Computed values

Q: What does r2SCAN+D3(BJ)-ATM give for P substituting for As (3-fold site) in SrAs3 (C2/m) (1 in 48)?
A: The density of electronic states g(E) within roughly 0.4 eV on either side of the Fermi level is 0.087 states/eV per atom.

Q: What does vdW-DF2 give for Zr3IrNi2Zn3(10-10) (P-62m, hexagonal) (6.1 Å film)?
A: The work function φ is 4.0 eV.

Q: What does WC give for NiCu3(100) (I4/mmm, tetragonal) (8.9 Å film)?
A: The work function φ is 4.7 eV.

Q: What does DFT (PBEsol) give for vanadium at the silicon position in AlSiCN (P3m1, trigonal) (1 in 18)?
A: The net μ_spin per cell is 1 Bohr magnetons and the maximum local spin moment is 0.729 Bohr magnetons.